PBE0-D3(BJ)//ωB97X-D3(BJ) run on gas-phase dissociative electron attachment e⁻ + Ge(OH)(dmamp) → Ge(OH) + dmamp⁻, dmamp: 1-dimethylamino-2-methyl-2-propoxo (remark: not checked against measurements) finished: thermochemical onset at 0 K = 2.53 eV